Cs2(N3)Br [P4/mbm] / r²SCAN+rVV10 / electron mass (in the ab plane): 0.57 m_e / electron mass (along c): 1.2 m_e
La2YbPdPt2Sn3 [Amm2] / r2SCAN / states at the Fermi level per eV per atom of its element (La 5d): 0.35 / states at the Fermi level per eV per atom of its element (La 4f): 0.044 / states at the Fermi level per eV per atom of its element (Yb 5d): 0.23 / states at the Fermi level per eV per atom of its element (Yb 4f): 3.56 / states at the Fermi level per eV per atom of its element (Pd 4d): 0.14 / states at the Fermi level per eV per atom of its element (Pt 5d): 0.16
La3Ag3Zn8 [Immm] / r2SCAN (remark: metallic, and in good metals electrons carry most of the heat) / bulk over shear modulus: 3.24 / longitudinal sound speed: 3.73 km/s / transverse sound speed: 1.74 km/s / mean sound speed: 1.96 km/s / Debye temperature: 216 K / minimum lattice thermal conductivity: 0.55 W/(m K)
LaNiRhGaP [P4/nmm] / r2SCAN / mean Bader basin volume (La): 19.9 Å³ / mean Bader basin volume (Ni): 12.3 Å³ / mean Bader basin volume (Rh): 20.6 Å³ / mean Bader basin volume (Ga): 14.8 Å³ / mean Bader basin volume (P): 17.5 Å³